Calculated properties

DFT-PBEsol run on Al4NAs3 in Amm2, at 8 GPa finished: calculated band gap = 0.00 eV
r2SCAN+rVV10 run on Sc₂MnFeIr₂Al₂ in P4̄m2 (remark: doubtful) finished: volume = 15.1 Å³/atom
r2SCAN50 run on InSeCl in Pmmn finished: calculated smallest direct gap = 4.115 eV, median energy of the optical transitions = 8.953 eV
DFT-PBEsol run on Ni₃Au₂Zn₃ in P4̄m2, -1.5% uniaxial deformation along [001] finished: calculated band gap = 0.00 eV
rVV10 run on C₁₀H₁₂As₂ in P1̄ finished: lowest optical phonon at the zone centre (negative if imaginary) = 33.36 cm⁻¹
DFT-PBEsol run on BaRhCoSnSi in Imm2 finished: volume = 20.9 Å³/atom
SevenNet-0 (machine-learned potential) run on Ti₄FeAu₃ in P4/mmm finished: volume = 16.1 Å³/atom
WC run on Si2C3 in C2/m finished: calculated band gap = 0.96 eV